DFT results

r2SCAN run on amorphous InGaZnO4 with a low mass density of 5.24 g cm⁻³, O atom (bonded to 2 In and 1 Zn; to 3 In and 1 Zn without the defect; 2.58 Å from the defect) at an O vacancy (charge +2; the missing O was bonded to 2 In and 2 Zn; nearest metals Zn at 2.3 Å, In at 2.5 Å, Zn at 3.1 Å, Ga at 3.3 Å and In at 3.3 Å) (remark: such values missed their lab check; a learned potential made the glass) finished: NQCC C_Q for ¹⁷O = 4.65 MHz, electric field gradient asymmetry parameter = 0.49